With HSE06 on r²SCAN+rVV10 geometries, we obtain for a bilayer of α-In2Se3-type Ga2Te3 (fourfold side up) on α-In2Se3-type Ga2Te3 (fourfold side down) in AbBcA BaCcB stacking (sites lettered from the bottom, anions in capitals) (remark: not checked against measurements; a layer's own planes slip at some shifts, so it may keep its form only by symmetry) a difference in mean electrostatic potential at the atomic sites (upper layer minus lower) of 59.4 mV.